DFT results

Crystal  Space group  System  Functional  Remark  Result  lab value
Mg5Cu3  Cmmm, No. 65  -  LDA  -  D(E) averaged from about 0.2 eV below to about 0.2 eV above EF 0.302 states/eV per atom  -
Sc2MnCo3  P-3m1  -  PBEsol  -  D(E) averaged from about 0.2 eV below to about 0.2 eV above EF 0.422 states/eV per atom; spin polarization ratio near the Fermi energy 41.27 %; maximum local spin moment 3.022 μ_B  -
W6SeS3  Amm2, No. 38  -  GFN1-xTB (tight binding)  -  D(E) averaged from about 0.2 eV below to about 0.2 eV above EF 0.672 states/eV per atom  -
W2N3  P63/mmc, No. 194  under 3 GPa pressure  r²SCAN+D3(BJ)  -  D(E) averaged from about 0.2 eV below to about 0.2 eV above EF 0.349 states/eV per atom  -
ZrNi2In5  I4/mmm, No. 139  +1.5% biaxial strain parallel to (001), zero out-of-plane strain  vdW-DF2  -  D(E) averaged from about 0.2 eV below to about 0.2 eV above EF 0.479 states/eV per atom; ΔE vs. the undeformed cell 3.721 meV per atom; average in-plane stress (σxx + σyy)/2 (tensile > 0) 1.817 GPa  -
ReNiZn4Cd2  P4/mmm, No. 123  -  EV93  -  D(E) averaged from about 0.2 eV below to about 0.2 eV above EF 0.399 states/eV per atom  -
Au2AgSn4  R-3m, No. 166  same cell size and shape as Pt2AgSn4  PBEsol  -  D(E) averaged from about 0.2 eV below to about 0.2 eV above EF 0.382 states/eV per atom  -
Pt2Ni3  I4/mmm, No. 139  -  HSEsol  -  D(E) averaged from about 0.2 eV below to about 0.2 eV above EF 0.431 states/eV per atom; spin polarization ratio near the Fermi energy -46.19 %; maximum local spin moment 1.245 μ_B  -
CoPt2Ni5  I4/mmm, No. 139  uniaxial strain ∥ [001]: +1.5%  WC  -  D(E) averaged from about 0.2 eV below to about 0.2 eV above EF 1.355 states/eV per atom; spin polarization ratio near the Fermi energy -70.13 %; maximum local spin moment 1.875 μ_B  -
Cr  P63/mmc  -  PBEsol  -  D(E) averaged from about 0.2 eV below to about 0.2 eV above EF 1.565 states/eV per atom; average Fermi velocity 2.592 10⁵ m/s  -
MgSc2Ir  P4/mmm, No. 123  +1% biaxial strain parallel to (110), zero out-of-plane strain  PBEsol  -  D(E) averaged from about 0.2 eV below to about 0.2 eV above EF 0.626 states/eV per atom; average Fermi velocity 3.863 10⁵ m/s; ΔE vs. the undeformed cell 1.833 meV per atom; average in-plane stress (σxx + σyy)/2 (tensile > 0) 1.574 GPa  -
LaPd3Ni2  P6/mmm, No. 191  -  HSE06  -  D(E) averaged from about 0.2 eV below to about 0.2 eV above EF 0.399 states/eV per atom  -
ScPdGa  P63/mmc, No. 194  -  r2SCAN  -  D(E) averaged from about 0.2 eV below to about 0.2 eV above EF 0.414 states/eV per atom; G_VRH 50.84 GPa; E_VRH 133.1 GPa; relative total energy (Pnma phase taken as zero) 8.64 meV per atom; polycrystalline Poisson's ratio ν (Hill average) 0.309; longitudinal sound speed in the polycrystalline material 5.076 km/s  -
Mo2Cr3C2  C2/m  +2.4% uniaxial strain along [100], other dimensions held  r2SCAN  doubtful: the average over energy may be far from the value at the Fermi level itself, and can even change the other way  D(E) averaged from about 0.2 eV below to about 0.2 eV above EF 0.659 states/eV per atom  -
Co3CuAl4  P3m1, No. 156  -  AM05+SOC  -  D(E) averaged from about 0.2 eV below to about 0.2 eV above EF 0.869 states/eV per atom; maximum local spin moment 1.386 μ_B; largest magnitude of the atomic orbital moment μL 0.073 μ_B  -
Zr2FeAs2  P63/mmc, No. 194  -  v2-sregTM  -  D(E) averaged from about 0.2 eV below to about 0.2 eV above EF 0.485 states/eV per atom  -
hcp Cu  -  -  PBEsol  -  D(E) averaged from about 0.2 eV below to about 0.2 eV above EF 0.324 states/eV per atom; average Fermi velocity 9.606 10⁵ m/s; G_VRH 57.70 GPa; E_VRH 155.0 GPa; E − E_fcc 8.13 meV per atom; polycrystalline Poisson's ratio ν (Hill average) 0.343  Cu (Fm-3m): shear modulus = 48 GPa (bulk), Young's modulus = 123 GPa (approximate value); Cu (phase not stated): Poisson's ratio = 0.35 (rolled, annealed)
TaNbN2  Cm, No. 8  under 3 GPa pressure  PBEsol  -  D(E) averaged from about 0.2 eV below to about 0.2 eV above EF 0.265 states/eV per atom  -
Hf5Zn4Al  P4/mmm, No. 123  -  PBEsol+SOC  doubtful  D(E) averaged from about 0.2 eV below to about 0.2 eV above EF 0.433 states/eV per atom  -
LaW2SiGeC  P4mm, No. 99  -  vdW-DF2  -  D(E) averaged from about 0.2 eV below to about 0.2 eV above EF 0.462 states/eV per atom  -
SrPd2Si2  P4/nmm, No. 129  +1.12% [001]/[110] shear strain  AM05  -  D(E) averaged from about 0.2 eV below to about 0.2 eV above EF 0.456 states/eV per atom  -
ZrMo2Se4Te2  P3m1, No. 156  -  HSE06  -  D(E) averaged from about 0.2 eV below to about 0.2 eV above EF 0.193 states/eV per atom  -
Ta3C4  Immm, No. 71  -  r2SCAN  doubtful: the cell's symmetry or starting geometry may have kept it from a lower structure  D(E) averaged from about 0.2 eV below to about 0.2 eV above EF 0.373 states/eV per atom  -
UPdAs2  P4/nmm, No. 129  -  PBEsol  -  D(E) averaged from about 0.2 eV below to about 0.2 eV above EF 1.454 states/eV per atom; spin polarization ratio near the Fermi energy 77.02 %; G_VRH 63.42 GPa; E_VRH 164.1 GPa; C11 206.9 GPa; C12 127.6 GPa  -
WP4  C2/c, No. 15  -  rev-vdW-DF2  -  D(E) averaged from about 0.2 eV below to about 0.2 eV above EF 0.108 states/eV per atom  -
W3Co2Al3  P-62m, No. 189  same cell size and shape as Ti3Co2Al3  PBEsol  -  D(E) averaged from about 0.2 eV below to about 0.2 eV above EF 0.790 states/eV per atom; G_VRH 60.82 GPa; E_VRH 165.7 GPa; C11 277.4 GPa; C12 148.2 GPa; C13 178.2 GPa  -
TiMnTe4  P-3m1  +3% biaxial strain in the (0001) plane  LDA (VWN)  -  D(E) averaged from about 0.2 eV below to about 0.2 eV above EF 0.690 states/eV per atom; spin polarization ratio near the Fermi energy -27.00 %; maximum local spin moment 2.909 μ_B  -
NbCu3Al  Cmcm, No. 63  uniaxial strain ∥ [001]: +1.5%  PBEsol  -  D(E) averaged from about 0.2 eV below to about 0.2 eV above EF 0.449 states/eV per atom; ΔE vs. the undeformed cell 0.883 meV per atom; tension-positive uniaxial stress 1.569 GPa  -
Cs2Lu2Bi2S  I4/mmm, No. 139  -  SOGGA  -  D(E) averaged from about 0.2 eV below to about 0.2 eV above EF 0.286 states/eV per atom  -
ZnY2Pd3  P4/mmm, No. 123  -1% isotropic strain within the (001) plane  LAK  doubtful: the k-mesh, or the interpolation on it, may be too coarse  D(E) averaged from about 0.2 eV below to about 0.2 eV above EF 0.462 states/eV per atom  -
Fe5CoRh2  I4/mmm, No. 139  -  LDA  -  D(E) averaged from about 0.2 eV below to about 0.2 eV above EF 0.893 states/eV per atom; spin polarization ratio near the Fermi energy -42.09 %; maximum local spin moment 2.799 μ_B  -
IrPt5  C2/m, No. 12  under 16 GPa pressure  r²SCAN+rVV10  -  D(E) averaged from about 0.2 eV below to about 0.2 eV above EF 1.386 states/eV per atom  -